Calculated properties

compound	functional	remark	result
H-terminated diamond (110) contacted by TiSi	r2SCAN with HSE06 band edges	this method failed its lab check	electron barrier 4.77 eV; hole barrier 0.53 eV
Cmcm TiSi2(001) on Pnma MgB4(001)	r2SCAN+rVV10	-	shortest distance across 2.01 Å; interface dipole 0.05 eV
ZnS (001) contacted by Ru	DFT-r2SCAN	-	interface energy 1.91 J/m²
amorphous NdScO3 on 4H-SiC	r2SCAN with hybrid band edges	a learned potential made the glass; this method failed a lab check: barrier for electrons; 4f levels left out	electron barrier 0.243 eV